Calculations on substitutional Si at a site 2.1 Å below the Mo(110) surface with rev-vdW-DF2 yield a h_Si above the clean-surface top atomic plane of -2.16 Å, an off-centre displacement of the silicon atom of 0.04 Å, a shortest d(Si–Mo) of 2.67 Å, a net Bader charge of Si of -0.35 e and a maximum relaxation distance of any host atom of 0.09 Å.
Calculations on one silicon atom incorporated on the scandium sublattice of Al3Sc at 2.6 Å below the Al/Sc-terminated (111) face with rev-vdW-DF2 yield a h_Si above the clean-surface top atomic plane of -2.05 Å, an off-centre displacement of the silicon atom of 0.54 Å, a shortest d(Si–Al) of 2.72 Å, a net Bader charge of Si of -1.08 e and a maximum relaxation distance of any host atom of 0.15 Å.
Calculations on one silicon atom replacing aluminum in the outermost plane of the aluminum-terminated (110) face of gamma-TiAl (indexing convention: 4 atoms per unit cell) with rev-vdW-DF2 yield a h_Si above the clean-surface top atomic plane of -0.23 Å, an off-centre displacement of the silicon atom of 0.23 Å, a shortest d(Si–Al) of 2.56 Å, a shortest d(Si–Ti) of 2.67 Å, a net Bader charge of Si of -1.52 e and a maximum relaxation distance of any host atom of 0.05 Å.
Calculations on Al/Ni-terminated NiAl(110) with one Al atom 2.1 Å below the surface replaced by Si with rev-vdW-DF2 yield a h_Si above the clean-surface top atomic plane of -2.14 Å, an off-centre displacement of the silicon atom of 0.02 Å, a shortest d(Si–Ni) of 2.32 Å, a net Bader charge of Si of 0.33 e and a maximum relaxation distance of any host atom of 0.10 Å.
Calculations on substitutional Si at a site 1.8 Å below the Rh(100) surface with rev-vdW-DF2 yield a h_Si above the clean-surface top atomic plane of -1.81 Å, an off-centre displacement of the silicon atom of 0.02 Å, a shortest d(Si–Rh) of 2.56 Å, a net Bader charge of Si of 0.81 e and a maximum relaxation distance of any host atom of 0.07 Å.
With rev-vdW-DF2, we obtain for Si in place of one Cu atom 3.7 Å below the Cu(110) surface a h_Si above the clean-surface top atomic plane of -3.74 Å, an off-centre displacement of the silicon atom of 0.00 Å, a shortest d(Si–Cu) of 2.53 Å, a net Bader charge of Si of 0.14 e and a maximum relaxation distance of any host atom of 0.04 Å.
Calculations on Si in place of one Mo atom 1.2 Å below the Si-terminated hexagonal MoSi2(10-11) surface (Si relaxes off the site) with rev-vdW-DF2 yield a h_Si above the clean-surface top atomic plane of -0.51 Å, an off-centre displacement of the silicon atom of 1.09 Å, a Si–Si separation to the closest silicon atom of 2.42 Å, a shortest d(Si–Mo) of 2.75 Å, a net Bader charge of Si of 0.00 e and a maximum relaxation distance of any host atom of 0.71 Å.
With rev-vdW-DF2, we obtain for Si in place of one Ni atom in the top plane of the ferromagnetic Ni(111) surface a h_Si above the clean-surface top atomic plane of -0.04 Å, an off-centre displacement of the silicon atom of 0.04 Å, a shortest d(Si–Ni) of 2.42 Å, a net Bader charge of Si of 0.33 e, a change in the slab's magnetic moment of -2.3 μB and a maximum relaxation distance of any host atom of 0.02 Å.
With rev-vdW-DF2, we obtain for Si_Al in RuAl(100) (Al termination, depth 2.8 Å) a h_Si above the clean-surface top atomic plane of -2.83 Å, an off-centre displacement of the silicon atom of 0.02 Å, a shortest d(Si–Ru) of 2.53 Å, a shortest d(Si–Al) of 2.85 Å, a net Bader charge of Si of 0.56 e and a maximum relaxation distance of any host atom of 0.06 Å.
Calculations on Si in place of one Ti atom 1.0 Å below the Si-terminated C49-TiSi2(021) surface (axes a < c < b) with rev-vdW-DF2 (remark: the real surface would probably be partly covered by its own adatoms) yield a h_Si above the clean-surface top atomic plane of -0.67 Å, an off-centre displacement of the silicon atom of 0.78 Å, a Si–Si separation to the closest silicon atom of 2.36 Å, a net Bader charge of Si of -0.10 e and a maximum relaxation distance of any host atom of 0.53 Å.
With rev-vdW-DF2, we obtain for the Si_Ta antisite 0.8 Å below the Si-terminated TaSi2(10-12) surface (structural relaxation displaces silicon from the site) a h_Si above the clean-surface top atomic plane of -0.36 Å, an off-centre displacement of the silicon atom of 1.11 Å, a Si–Si separation to the closest silicon atom of 2.54 Å, a shortest d(Si–Ta) of 2.63 Å, a net Bader charge of Si of -0.04 e and a maximum relaxation distance of any host atom of 1.13 Å.
Calculations on Si in place of one Co atom in the top plane of the ferromagnetic Co(0001) surface with rev-vdW-DF2 yield a h_Si above the clean-surface top atomic plane of 0.06 Å, an off-centre displacement of the silicon atom of 0.06 Å, a shortest d(Si–Co) of 2.48 Å, a net Bader charge of Si of 0.06 e, a change in the slab's magnetic moment of -3.0 μB and a maximum relaxation distance of any host atom of 0.03 Å.
Calculations on substitutional Si at a site 2.3 Å below the Pt(111) surface with rev-vdW-DF2 yield a h_Si above the clean-surface top atomic plane of -1.86 Å, an off-centre displacement of the silicon atom of 0.58 Å, a shortest d(Si–Pt) of 2.46 Å, a net Bader charge of Si of 1.27 e and a maximum relaxation distance of any host atom of 0.24 Å.
Calculations on Si in place of one N atom 4.8 Å below the N-terminated ε-TaN(10-11) surface with rev-vdW-DF2 yield a h_Si above the clean-surface top atomic plane of -4.75 Å, an off-centre displacement of the silicon atom of 0.14 Å, a shortest d(Si–Ta) of 2.27 Å, a net Bader charge of Si of -0.39 e and a maximum relaxation distance of any host atom of 0.32 Å.
With rev-vdW-DF2, we obtain for substitutional Si at a site 4.6 Å below the Nb(110) surface a h_Si above the clean-surface top atomic plane of -4.59 Å, an off-centre displacement of the silicon atom of 0.01 Å, a shortest d(Si–Nb) of 2.82 Å, a net Bader charge of Si of -0.96 e and a maximum relaxation distance of any host atom of 0.08 Å.